Calculated properties

| crystal | space group | system | method | result |
|---|---|---|---|---|
| TiNiGeSi | Pmn21 | - | SevenNet-0 (machine-learned potential) | lowest zone-center optical phonon frequency (negative if imaginary) 71.25 cm-1 |
| Sb2WSe6 | Aea2 | - | PET-OMAD-S (machine-learned potential) | lowest zone-center optical phonon frequency (negative if imaginary) -43.51 cm-1 |
| GeSi₃ | P3m1 | - | r2SCAN | lowest zone-center optical phonon frequency (negative if imaginary) 93.63 cm-1 |
| Al₃Nb₃N₈ | P6̄ | - | SevenNet-l3i5 (machine-learned potential) | lowest zone-center optical phonon frequency (negative if imaginary) 60.79 cm-1 |
| ScAl3O6 | R-3 | - | r2SCAN | lowest zone-center optical phonon frequency (negative if imaginary) 182.5 cm-1; average ε∞ 3.318; orientationally averaged refractive index in the long-wavelength limit 1.822; linear birefringence (e-ray index minus o-ray index) -0.114 |
| PtWO₄ | P2/c | - | PET-OMat-S (machine-learned potential) | lowest zone-center optical phonon frequency (negative if imaginary) -69.59 cm-1 |
| hcp Al | P63/mmc | -0.8% biaxial strain in the (0001) plane | MEAM (force field) | lowest zone-center optical phonon frequency (negative if imaginary) 118.6 cm-1 |
| TiGaAl₂Sb₄ | P4̄m2 | - | PET-OMat-S (machine-learned potential) | lowest zone-center optical phonon frequency (negative if imaginary) 38.88 cm-1 |
| SnSi₅C₆ | P3m1 | at 1.5 GPa | PBEsol | lowest zone-center optical phonon frequency (negative if imaginary) 89.60 cm-1 |
| TiRuWN₃ | Pm | - | MACE-MPA-0 (machine-learned potential) | lowest zone-center optical phonon frequency (negative if imaginary) 75.88 cm-1 |
| CuGaOS | P3m1 | - | SevenNet-l3i5 (machine-learned potential) | lowest zone-center optical phonon frequency (negative if imaginary) 54.13 cm-1 |
| Ba₂ZrTiO₆ | Fm3̄m | -1% biaxial strain in the (001) plane | PBEsol | lowest zone-center optical phonon frequency (negative if imaginary) 90.30 cm-1 |